Computed values

| Compound | Symmetry | System | Theory | Surface energy σ [J/m^2] |
|---|---|---|---|---|
| CsLa3SbTe | I4/mmm | (001) surface | PBE | 0.07 |
| zircon-type tantalum orthoborate | - | (101) surface | r2SCAN | 1.00 |